First-principles data

the reaction CH3CH(CH3)OH* → CH3CH(CH2)OH* + H* on Ru(0001) precovered with 5.9 CH3 per nm², 1.02 nm² cell by harmonic transition-state theory on rev-vdW-DF2 (remark: this method missed its lab check on clean surfaces' barriers; any barrier to entering the layer is left out; may be too fast, as any rise to the separated fragments isn't counted) → log10 γ (reaction probability per gas-phase collision with the surface, no blocking by the layer, 300 °C) -6.8